DFT results

Hg2Zn7CdS4Se6 [Cm]
functional: DFT (r2SCAN)
mean Zn–neighbor distance (4 nearest neighbors): 2.432 Å
mean Cd–neighbor distance (4 nearest neighbors): 2.605 Å